DFT results

* BaZr2S4 in Cmcm: r²SCAN formation energy per atom -1.99 eV/atom
* K2MgPu2Se6 in C2/m: r²SCAN+rVV10 average QTAIM charge of K 0.81 e, average QTAIM charge of Mg 1.69 e, average QTAIM charge of Pu 1.84 e, average QTAIM charge of Se -1.17 e
* cubic NpRu₂ in Fd-3m, #227: r²SCAN intensity reflection coefficient at 450 nm 62 %, intensity reflection coefficient at 550 nm 65 %, intensity reflection coefficient at 633 nm 67 %, intensity reflection coefficient at 650 nm 67 %
* monoclinic Na₂Sr₃NpO₆ in C2/m, #12: r²SCAN calculated energy band gap 1.68 eV
* Rb2Mg(TeO3)2 in R-3m: r²SCAN density-of-states mass of conduction electrons 7.6 m_e, effective density of states in the conduction band at room temperature 5.3e+20 cm^-3, energy distance from the lowest conduction band to the next 0.32 eV, effective mass (holes) 5.3 m_e, mdh* 12 m_e, 300 K effective density of valence-band states NV 1.1e+21 cm^-3
* cubic MnZr₆Cl₁₅ in Im-3m, #229: r²SCAN average manganese spin moment with its induced spin polarisation included 0.25 Bohr magnetons, average zirconium spin moment with its induced spin polarisation included 0.37 Bohr magnetons
* triclinic C₂₈H₂₈Cl₆Fe₂N₄O₂S₂ in P-1, #2: r²SCAN+rVV10 n(N 2p) per atom summed over filled states 3.4, mean energy of the filled nitrogen 2p states measured from the valence band edge -6.44 eV, n(H 1s) per atom summed over filled states 0.6, mean energy of the filled hydrogen 1s states measured from the valence band edge -7.02 eV, n(Fe 3d) per atom summed over filled states 6.7, mean energy of the filled iron 3d states measured from the valence band edge -0.56 eV
* orthorhombic Y₆Au₅Zn in Cmmm, #65: r²SCAN imaginary part of the interband dielectric function at 3 eV 7.4, imaginary part of the interband dielectric function at 5 eV 6.4
* tetragonal TaAgZn₂ in P4/mmm, #123: r²SCAN density of states at the Fermi level 0.32 per eV per atom
* monoclinic Ba₁₂Sb₅P₂ in C2/m, #12: r²SCAN+rVV10 magnetic moment 0.14 μ_B/atom
* monoclinic La₃Ga₄Ge₂ in C2/m, #12: r²SCAN average QTAIM charge of La 1.41 e, average QTAIM charge of Ga -0.55 e, average QTAIM charge of Ge -1.03 e
* monoclinic La₂Au₂In₃ in C2/m, #12: r²SCAN calculated SOC-corrected band gap 0.00 eV
* tetragonal Sr₅InGa₂ in I4/mcm, #140: r²SCAN logarithmic volume derivative of the magnetic moment -0.13, bulk modulus under hydrostatic loading 25.6 GPa
* orthorhombic BaSrSnGe in Amm2, #38: r²SCAN calculated energy band gap 0.00 eV
* monoclinic Zr₃CoSi₃ in C2/m, #12: r²SCAN mean Bader basin volume V_Bader of Zr 14.8 Å3, mean Bader basin volume V_Bader of Co 14.0 Å3, mean Bader basin volume V_Bader of Si 19.0 Å3
* cubic Pd₃Bi₂Se₂ in I2₁3, #199: r²SCAN formation energy per atom -0.37 eV/atom
* monoclinic K₂LaAcS₄ in P2/m, #10: r²SCAN+rVV10 shifted to the HSE06 gap refractive index along c* at a wavelength of 589 nm 2.11, real part of the refractive index for E ∥ b at 589 nm 2.24, real part of the refractive index for E ∥ a at 589 nm 2.24
* Mg13Au2 in P-1: r²SCAN n(Au 5d) per atom summed over filled states 9.8, band center ε_5d − EF of occupied Au states -5.48 eV
* monoclinic Ta₆O₁₃ in C2/m, #12: r²SCAN bare conduction-electron plasma energy Ep 2.81 eV, lowest bare plasma energy over all polarisations 0.77 eV, lowest plasmon frequency 2.77 eV, width of the transparent window on the high-energy side of the plasmon 2.02 eV, solar-weighted absorptance of an optically thick sample 64 %, T_vis of a 10 nm film 82 %
* K3CaMg2H9 in P-3m1: r²SCAN average QTAIM charge of K 0.80 e, average QTAIM charge of Ca 1.48 e, average QTAIM charge of Mg 1.66 e, average QTAIM charge of H -0.80 e
* trigonal NaLiUCl₆ in P-31c, #163: r²SCAN+U ab-plane hole mass 14 m_e
* tetragonal Zr₂FeRu₅B₂ in P4/mbm, #127: r²SCAN closest Ru–B contact distance 2.20 Å, closest Fe–Ru contact distance 2.59 Å, closest Zr–B contact distance 2.63 Å
* orthorhombic LaRu₂B₂ in Fddd, #70: r²SCAN density of states at the Fermi level 0.38 per eV per atom
* orthorhombic Sr₃Zn₄Ge₄ in Immm, #71: r²SCAN principal component of the electric field gradient at the zinc site -2.53 ×10²¹ V/m², asymmetry parameter η of the Zn EFG tensor 0.96, absolute value of eQV_zz/h at the zinc nucleus 7.45 MHz, Zn NQR frequency ν_NQR (highest line) 1.98 MHz
* monoclinic Ba₃Sr₅MnTi₇O₂₄ in Cm, #8: HSE06 largest absolute integrated magnetization in any Mn atomic sphere 2.61 Bohr magnetons
* tetragonal ScTaGe in I4/mmm, #139: r²SCAN n(Sc 3d) per atom summed over filled states 1.8, band center ε_3d − EF of occupied Sc states -1.64 eV, n(Ta 5d) per atom summed over filled states 4.1, band center ε_5d − EF of occupied Ta states -2.11 eV, n(Ge 4s) per atom summed over filled states 1.4, band center ε_4s − EF of occupied Ge states -8.97 eV
* Rb2SnTe2 in Cmc21: r²SCAN+rVV10 closest Sn–Te contact distance 2.81 Å, closest Rb–Te contact distance 3.60 Å
* monoclinic Ba₂InGe in P2₁/m, #11: r²SCAN mean atomic volume 37.5 A^3/atom
* Ba2Ga7Si in P-4m2: r²SCAN K0 56 GPa
* tetragonal FeCoGa₂ in P4/mmm, #123: r²SCAN absorption cross section per unit volume of a small sphere in water from 400 to 700 nm 17 μm²/μm³, absorption cross section per unit volume of a small sphere in water from 700 to 1350 nm 5.3 μm²/μm³
* monoclinic C₁₆H₁₉BrFeO₃ in P2₁, #4: r²SCAN+rVV10 electron effective mass along the b axis 15 m_e, electron mass 13° off the a-axis 29 m_e
* cubic Na₆CoF₈ in Fm-3m, #225: r²SCAN+U mean atomic volume 12.8 A^3/atom